Computed values

| Crystal | Case | Theory | Remark | Average initial-state O 1s core-level binding energy shift relative to the same atoms in the defect-free structure [eV] |
|---|---|---|---|---|
| amorphous InGaZnO4 (cooled at 270 K/ps) | 13 O atoms (those within 4 Å of the defect) at an O vacancy (charge +2; the missing O was bonded to 1 In, 1 Ga and 1 Zn; nearest metals Zn at 2.1 Å, In at 2.5 Å, Ga at 3.0 Å, Ga at 3.1 Å and Ga at 3.5 Å) | r²SCAN | not checked against measurements; a learned potential made the glass; without the cell's charged background, about 0.2 eV higher per unit of positive charge | 0.29 |